| Formula | Space group | Case | Theory | M_tot per cell [μ_B] | max. atomic spin moment m_s [μ_B] |
|---|---|---|---|---|---|
| ULiN2 | I41/amd | yttrium incorporated on the uranium sublattice, doped with 12.5% yttrium | HSE | 5 | 1.054 |